DFT results

When gaseous Pt(CO)2⁺ (doublet, cation of: dicarbonylplatinum) is calculated with ωB97X-D3(BJ), the zero-point energy is 0.447 eV, the harmonic frequency of the softest vibrational mode is 74 cm⁻¹ and the highest ν_harm is 2356 cm⁻¹.
When gaseous Ga(C5Me5)Me⁺ (singlet, cation of: methyl(pentamethylcyclopentadienyl)gallium) is calculated with ωB97X-D3(BJ), the zero-point energy is 7.102 eV.
We ran ωB97X-D3(BJ) on gaseous Ni(OMe)2⁺ (quartet, cation of: dimethoxonickel) (remark: a ground state's spin is unsure) and found that its zero-point energy is 2.186 eV.
We ran ωB97X-D3(BJ) on gaseous GaH(OEt)⁻ (singlet, anion of: ethoxohydridogallium) and found that its zero-point energy is 2.013 eV.
We ran ωB97X-D3(BJ) on gaseous CFBrI⁻ (singlet, anion of: bromofluoroiodomethyl radical) and found that its zero-point energy is 0.156 eV.
We ran ωB97X-D3(BJ) on gaseous SbH2(vinyl)⁻ (doublet, anion of: dihydrido(vinyl)antimony) (remark: the ion is at best metastable) and found that its zero-point energy is 1.383 eV, its harmonic frequency of the softest vibrational mode is 152 cm⁻¹ and its highest ν_harm is 3178 cm⁻¹.
When gaseous SnMe2(OH)2 (name: dihydroxodimethyltin) is calculated with ωB97X-D3(BJ), the zero-point energy is 2.682 eV.
When gaseous Sb(vinyl)2⁺ (singlet, cation of: divinylantimony) is calculated with ωB97X-D3(BJ), the zero-point energy is 2.308 eV.
We ran ωB97X-D3(BJ) on gaseous OsCp2 (name: bis(cyclopentadienyl)osmium) and found that its zero-point energy is 4.664 eV.
When gaseous W(CO)4(OH2)⁻ (doublet, anion of: aquatetracarbonyltungsten) is calculated with ωB97X-D3(BJ), the zero-point energy is 1.543 eV.
We ran ωB97X-D3(BJ) on gaseous Sn(SH) (name: (sulfanyl)tin) and found that its zero-point energy is 0.230 eV.
We ran ωB97X-D3(BJ) on gaseous InMe3(NHMe2) (name: (dimethylamine)trimethylindium) and found that its zero-point energy is 5.490 eV.
We ran ωB97X-D3(BJ) on gaseous HfCp2Me⁺ (singlet, cation of: bis(cyclopentadienyl)(methyl)hafnium) and found that its zero-point energy is 5.586 eV.
We ran ωB97X-D3(BJ) on gaseous InH2(PH3)⁻ (singlet, anion of: dihydrido(phosphine)indium) and found that its zero-point energy is 0.943 eV, its harmonic frequency of the softest vibrational mode is 95 cm⁻¹ and its highest ν_harm is 2472 cm⁻¹.
When gaseous Mo(MeCp) (name: (methylcyclopentadienyl)molybdenum) is calculated with ωB97X-D3(BJ), the zero-point energy is 3.018 eV.
When gaseous Co(allyl)(CO)⁺ (doublet, cation of: (allyl)(carbonyl)cobalt) is calculated with ωB97X-D3(BJ), the zero-point energy is 2.146 eV.
When gaseous AlMe2⁻ (singlet, anion of: dimethylaluminium) is calculated with ωB97X-D3(BJ), the zero-point energy is 1.853 eV.
When gaseous SbF5 (name: antimony pentafluoride) is calculated with ωB97X-D3(BJ), the zero-point energy is 0.315 eV, the harmonic frequency of the softest vibrational mode is 96 cm⁻¹ and the highest ν_harm is 731 cm⁻¹.
When gaseous TeO2Cl⁺ (singlet, rearranged, cation of: chlorodioxotellurium) is calculated with ωB97X-D3(BJ), the zero-point energy is 0.184 eV.
We ran ωB97X-D3(BJ) on gaseous GaH2(OtBu)⁺ (doublet, cation of: (tert-butoxo)dihydridogallium) and found that its zero-point energy is 3.759 eV.
We ran ωB97X-D3(BJ) on gaseous GaMe(NMe2)2⁺ (doublet, cation of: bis(dimethylamido)(methyl)gallium) and found that its zero-point energy is 5.451 eV.
We ran ωB97X-D3(BJ) on gaseous SiEtCl (name: chloro(ethyl)silicon) and found that its zero-point energy is 1.805 eV.
We ran ωB97X-D3(BJ) on gaseous MoCl5(NHMe2)⁻ (triplet, anion of: pentachloro(dimethylamine)molybdenum) and found that its zero-point energy is 2.812 eV.
We ran ωB97X-D3(BJ) on gaseous C4F10 (name: decafluorobutane) and found that its zero-point energy is 1.495 eV.